Computed values

Formula & Space group & Method & Result \\
\hline
sodium tetrahydroxocuprate & Pna2$_1$ & r2SCAN shifted to the HSE06 gap & n (E ∥ a, λ = 589 nm) 1.66; refractive index along the b axis at 589 nm 1.66; refractive index for 589 nm light polarised parallel to the c-axis 1.65 \\
K2HfSnS4 & P2/m & r2SCAN+rVV10 shifted to the HSE06 gap & index of refraction at 589 nm for light polarized perpendicular to the ab-plane 2.47; refractive index along the b axis at 589 nm 3.14; n (E ∥ a, λ = 589 nm) 4.34 \\
TlPbDyCl$_{6}$ & P$\bar{3}$1c & r2SCAN+rVV10 shifted to the HSE06 gap & ordinary refractive index at 589 nm 1.93; refractive index for 589 nm light polarised parallel to the c-axis 1.88 \\
Rb$_{2}$ClF$_{6}$ & I4/mmm & r2SCAN shifted to the HSE06 gap & ordinary refractive index at 589 nm 1.63; refractive index for 589 nm light polarised parallel to the c-axis 3.74 \\
HfSe$_{2}$Cl$_{12}$ & Fdd2 & r2SCAN+rVV10 shifted to the HSE06 gap & n (E ∥ a, λ = 589 nm) 2.16; refractive index along the b axis at 589 nm 2.16; refractive index for 589 nm light polarised parallel to the c-axis 2.20 \\
Rb$_{2}$UGeTe$_{4}$ & P2/m & r2SCAN+rVV10 shifted to the HSE06 gap & refractive index at 589 nm for light polarized nearly perpendicular to the ab plane 2.71; principal refractive index at 589 nm (3° from a) 3.48; refractive index along the b axis at 589 nm 3.70 \\
YCu$_{2}$InO$_{4}$ & P$\bar{3}$m1 & r2SCAN shifted to the HSE06 gap & ordinary refractive index at 589 nm 2.18; refractive index for 589 nm light polarised parallel to the c-axis 2.00 \\
CsSbF$_{4}$ & Pbam & r2SCAN shifted to the HSE06 gap & n (E ∥ a, λ = 589 nm) 1.62; refractive index along the b axis at 589 nm 1.62; refractive index for 589 nm light polarised parallel to the c-axis 1.67 \\